Calculations on MoCl5 adsorbed on a full inhibitor layer of bis(dimethylamino)dimethylsilane (bound by SiMe2(NMe2)2 + H* → SiC4H12N* + C2H7N; 1.8 per nm²) on amorphous Al2O3 with 7.2 OH/nm² (1.11 nm² periodic slab model) with rev-vdW-DF2//r²SCAN+rVV10 (remark: not checked against measurements; it binds more strongly between the inhibitors; one patch of a glass that a learned potential made; the slab has a lower form) yield a molecular adsorption energy, E(surface + molecule) − E(surface) − E(molecule) of -0.62 eV. Calculations on IrCl2 on the Si-terminated IrSi(011) surface (axes b < a < c) with optB88-vdW//rev-vdW-DF2 (remark: the same calculation in rev-vdW-DF2 missed its lab check) yield a formation energy referenced to solid Ir and gas-phase HCl and H2 of -1.13 eV. Calculations on an N atom (bonded to 2 C, and to Ru of the surface) of intact adsorbed 1,2,4-triazole on bare Ru(0001) (coverage 0.99 per nm²) with r²SCAN on r²SCAN+rVV10 geometries yield a N Bader charge (ground state) of -1.16 e, a Bader charge of N with the core hole (hole charge included) of -1.16 e and a core-hole-induced increase in the adsorbate's Bader electron count (overestimates CT) of 0.83. Calculations on substitutional Na on the Hf site (Na_Hf) in monoclinic HfO2 (spin magnetic moments of 1 and 0 μB in charge states 0 and -1, respectively, metastable in charge state 0) with HISS (remark: such barriers missed their lab check, and real ones can be far lower) yield a classical barrier for electron capture at charge state 0 (configuration-coordinate diagram) of 2.11 eV and a Marcus activation energy for electron capture by the defect in charge state 0 of 1.79 eV. Calculations on an O atom (bonded to 3 In and 1 Zn; 3.13 Å from the defect) at an O vacancy holding two H (charge 0; as two H on metals; the missing O was bonded to 2 In and 2 Zn; nearest metals Zn at 1.9 Å, In at 2.1 Å, In at 2.2 Å, Zn at 3.0 Å and Zn at 3.3 Å) in amorphous In-Zn oxide (In:Zn = 1:2) with HSE06 on r²SCAN geometries (remark: such values missed their lab check; a learned potential made the glass) yield a ¹⁷O QCC (C_Q) of 2.41 MHz. Calculations on an F atom (bonded to 3 W of the surface) of reacted MoF6 (split into F4Mo (on W) and 2 × F (on W)) on bare W(110) (coverage 0.88 per nm²) with RPBE ΔSCF on r²SCAN+rVV10 geometries (remark: its lab check passed, but had no case like this; other products may be lower) yield a F 1s binding energy (referenced to the Fermi level, calibrated to one measured line) of 684.82 eV. Calculations on a neutral N atom interacting with a neutral I atom in vacuum (lowest electronic state found, relative to the separated-atom limit) with scalar-relativistic ωB97M-V (remark: not checked against measurements) yield a pair potential V(r) at r = 1.1 Å of 42.51 eV, a pair potential V(r) at r = 1.2 Å of 24.88 eV, a pair potential V(r) at r = 1.3 Å of 13.77 eV, a pair potential V(r) at r = 1.4 Å of 6.927 eV, a pair potential V(r) at r = 1.5 Å of 2.804 eV and a pair potential V(r) at r = 1.6 Å of 0.398 eV. Calculations on rutile TiO2 with 1 Mg for Ti and 1 O vacancy in 8 formula units (lowest arrangement found, (101) film clamped to the lattice of RuO2, space group P1, the ideal rutile cell's axes) with r²SCAN+rVV10 (remark: not checked against measurements; for one orientation of the dopants) yield an a-axis length of 4.611 Å, a cell parameter along the b axis of 4.466 Å, a c-axis lattice constant of 2.997 Å, a volume per f.u. of 30.85 Å³ and a maximum absolute deviation of the lattice angles α, β, γ from 90° of 1.4 deg. Calculations on PtAg3 in Pm-3m ((110) top surface, current along [001], single crystal with fully diffuse surfaces) with r²SCAN + a Boltzmann size-effect model (remark: not checked against measurements; its bulk resistivity comes from a calculation that missed its lab check) yield an electrical resistivity as a 5 nm thin film at 295 K of 12.9 uOhm cm, an electrical resistivity as a 10 nm thin film at 295 K of 8.03 uOhm cm and an electrical resistivity as a 20 nm thin film at 295 K of 5.36 uOhm cm. With LDA, we obtain for antipolar ZrO2 (orthorhombic, Pbca, No. 61) with site occupancies of 3.12% Ta (cation) and 1.56% N (anion) (cell and ions relaxed to zero stress, single Zr31TaO63N SQS cell) (remark: not checked against measurements) a relative energy with respect to the ferroelectric Pca2_1 phase of -12.0 meV per formula unit. With HSE06, we obtain for LiRuGa2 in Fm-3m (remark: not checked against measurements) a ρ₀ × λ, isotropic constant electron mean free path of 8.72 ×10⁻¹⁶ Ω m². Calculations on an O atom (bonded to 1 In, 1 Ga and 1 Zn; to 1 Ga and 2 Zn without the defect; 3.98 Å from the defect) at interstitial H (charge +1; as a hydroxyl; nearest metals In at 2.6 Å, In at 2.6 Å, In at 2.7 Å, Ga at 2.8 Å and Ga at 2.8 Å) in low-density a-InGaZnO4 (ρ = 5.53 g/cm³) with HSE06 on r²SCAN geometries (remark: such values missed their lab check; a learned potential made the glass; includes a lasting rearrangement of the glass) yield a ¹⁷O QCC (C_Q) of 5.65 MHz. With scalar-relativistic MP2, we obtain for a neutral O atom interacting with a neutral Pt atom in vacuum (head-on impact, CM-frame energies, lowest electronic state obtained) (remark: not checked against measurements; lacks spin-orbit coupling, which matters here) a minimum approach distance at an energy of 1 eV of 1.363 Å, a minimum approach distance at an energy of 3 eV of 1.325 Å, a minimum approach distance at an energy of 10 eV of 1.232 Å, a minimum approach distance at an energy of 30 eV of 1.089 Å and a minimum approach distance at an energy of 100 eV of 0.884 Å. Calculations on the reaction Mo(CH2CHCH2)* → Mo* + CH2CHCH2* on Mo(321) with harmonic transition-state theory on r²SCAN+rVV10//rev-vdW-DF2 (remark: the same calculation in rev-vdW-DF2 missed its lab check on barriers; the barrier may be too low, as DFT didn't follow the whole path) yield a log10 of the forward rate coefficient in s⁻¹ at 200 °C of 6.5, a log10 of the forward rate coefficient in s⁻¹ at 300 °C of 7.7, a log10 of the forward rate coefficient in s⁻¹ at 400 °C of 8.5 and a log10 of the site-normalized backward rate constant in s⁻¹ at unit coverages, 300 °C of 7.4. With vdW-DF2, we obtain for 1,2,4-triazole adsorbed on bare θ-TaN(0001), ending in Ta (intact molecule, surface coverage 1.12 nm^-2) (remark: the same calculation in r2SCAN+rVV10 missed its lab check; the surface is metastable, as it has a lower form) a ΔE_ads (negative means binding) of -1.78 eV. With PBEsol on r²SCAN+rVV10 geometries, we obtain for a shorted metal-ferroelectric-metal structure of Pca2_1 Hf0.5Zr0.5O2(111) with Ru(0001) as top and bottom electrodes (6 cation planes thick, ordered alloy, hcp Ru strained to fit the film, abrupt single-domain model, polarization counted from cubic fluorite, with 1/2 O added and 1/2 H added for each outermost cation at its top interface, at the bottom electrode) (remark: the same calculation in r2SCAN+rVV10 missed its lab check; includes any change in the interface's bonding) a Φ_n(P away from electrode) − Φ_n(P toward electrode) of -0.09 eV.